DFT (PBEsol) run on hexagonal Ti2Zn [P6_3/mmc, No. 194] (remark: without LO-TO splitting) finished: top optical phonon = 260 cm-1
DFT (r2SCAN) run on rhombohedral CdSnSSe [R-3m, No. 166], lattice fixed to that of PbSnSSe (remark: without LO-TO splitting) finished: top optical phonon = 201 cm-1